{"formula": "hexagonal Al3Hf5C", "sg": "P6_3/mcm, No. 193", "xc": "r2SCAN", "formation energy per atom [eV atom⁻¹]": -0.52}
{"formula": "monoclinic Cu4NiGe", "sg": "P2_1/m, No. 11", "xc": "r2SCAN", "formation energy per atom [eV atom⁻¹]": -0.04}
{"formula": "monoclinic BeZnPN3", "sg": "Cc, No. 9", "xc": "r2SCAN+rVV10", "formation energy per atom [eV atom⁻¹]": -0.90}
{"formula": "tetragonal MgRbP", "sg": "P4/nmm, No. 129", "xc": "r2SCAN", "formation energy per atom [eV atom⁻¹]": -0.78}
{"formula": "orthorhombic PdW", "sg": "Pmma, No. 51", "xc": "PBEsol", "formation energy per atom [eV atom⁻¹]": 0.02}
{"formula": "monoclinic Ti8O15", "sg": "C2/m, No. 12", "xc": "r2SCAN", "formation energy per atom [eV atom⁻¹]": -3.26, "experimental value": "Ti8O15 (P-1): formation enthalpy -7105 kJ/mol (298 K)"}
{"formula": "orthorhombic CdMg2S3", "sg": "Cmc2_1, No. 36", "xc": "r2SCAN", "formation energy per atom [eV atom⁻¹]": -1.37}
{"formula": "orthorhombic CsRbGa2O7B2", "sg": "C222_1, No. 20", "xc": "r2SCAN", "formation energy per atom [eV atom⁻¹]": -2.29}
{"formula": "tetragonal ordered Mg0.5Hg0.5SiN2", "sg": "I-4, No. 82", "xc": "r2SCAN", "formation energy per atom [eV atom⁻¹]": -0.84}
{"formula": "Ti2TaRe2Au2", "sg": "I4/mmm", "xc": "r2SCAN", "formation energy per atom [eV atom⁻¹]": -0.52}
{"formula": "monoclinic Ba5Nb2O11", "sg": "C2/c, No. 15", "xc": "r2SCAN", "formation energy per atom [eV atom⁻¹]": -2.97}
{"formula": "InPO4", "sg": "Imma", "xc": "r2SCAN", "formation energy per atom [eV atom⁻¹]": -2.21}